Simulation summary

Ag2CO3 (space group P21/m), +0.75% uniaxial strain along [100] by BEEF-vdW => calculated smallest direct gap 1.310 eV
ordered Sr2Zn0.5Cd0.5Si2OS6 (space group P-4), +1% uniaxial strain parallel to [100] by r²SCAN => volume 23.1 Å³/atom
Hf4InC2Sb (space group P-6m2), P = 7.5 GPa by GGA-PBEsol => volume 16.3 Å³/atom
indium(II) oxide (space group Immm) by HSE => density 5.966 g/cm³, mean distance to the nearest neighbour 2.193 Å, lattice constant a 3.916 Å, lattice constant b 3.918 Å, lattice constant c 9.493 Å, mean distance from the In site to its 3 nearest neighbours 2.193 Å
Sc6Ru3Au2 (space group Immm) by TM (remark: doubtful: it includes the strain energy of another functional's geometry) => energy of formation -0.50 eV/atom
IrFeBi2O8 (space group Cmmm) by OFR2 => net moment 0.44 μB/atom
InSbSSe2 (space group P3m1), +0.5% uniaxial strain parallel to [11-20] by r2SCAN+D3(BJ) => volume 25.4 Å³/atom
ordered Hf0.5Zr0.5O2 (space group I4_1/a), (001) biaxial strain, ε_∥ = +1%, ε_⊥ = 0 by HSE06@PBE => calculated smallest direct gap 6.240 eV
CsTlF2 (space group Amm2) by DFT-LDA => mean electron mass 0.44 m_e
BaIrPtO6 (space group P312) by r2SCAN+rVV10 => net moment 0.33 μB/atom
AuYO2 (space group C2/m), in the unit cell of AuBiO2 by HSE => calculated band gap 3.50 eV
RhSn4 (space group P3_121), P = 0.5 GPa by HISS => density of states within about 0.4 eV of the Fermi level 0.228 states/eV per atom
C7H5Br2NO2 (space group P-1), P = 3 GPa by DD-RSH-CAM => calculated smallest direct gap 4.902 eV
ordered In0.5Ga0.5As (space group R-3m), +0.75% equibiaxial strain in (11-20) by HSE => calculated band gap 0.00 eV; vs expt.: In0.5Ga0.5As (alloy): band gap 0.8 eV (polycrystal, 100 K, direct, n = 5e16 to 2.5e18 cm-3, photoconductivity)
Zr3In2Ga (space group P4/mmm), -2.25% uniaxial strain along [100] by GAM => density of states within about 0.2 eV of the Fermi level 0.837 states/eV per atom, energy relative to the unstrained cell 5.735 meV/atom, uniaxial stress, positive in tension -3.427 GPa
CsNbN2 (space group Fd-3m) by DFT-LDA => median energy of the optical transitions 3.473 eV
K2NaLaF6 (space group I4/m) by GGA-PBEsol => mean electron mass 0.56 m_e
Föppl-structure dilithium peroxide, -1.5% uniaxial strain parallel to [1-100] by GLLB-SC (remark: doubtful) => hole mass (harmonic mean over directions) 2.480 m_e
C3H5N5 (space group P2_1/c), P = 4 GPa by HSE06+D3(BJ) (remark: without LO-TO splitting) => top optical phonon 3283 cm-1
Pb3Ni2O5 (space group Cmmm) by HSE => net moment 0.00 μB/atom
Ag3NO3Se (space group R3c), +1% uniaxial strain parallel to [1-100] by r²SCAN => volume 14.9 Å³/atom
Ta2RhAuCo2Cd2 (space group P-4m2), +2% equibiaxial strain in (110) by PET-OMat-S (machine-learned potential) => energy relative to the unstrained cell 9.955 meV/atom, mean in-plane stress, positive in tension 4.949 GPa
Ti2ZrTaW4Si4 (space group Amm2) by GGA-PBEsol => elastic Debye temperature 439.6 K
Ti8CdCu3 (space group C2/m), +2.4% strain along the [001] axis, no transverse cell relaxation by r²SCAN => mean distance to the nearest neighbour 2.762 Å, shortest distance from Ti to its first shell of neighbours 2.752 Å, longest distance from Ti to its first shell of neighbours 3.041 Å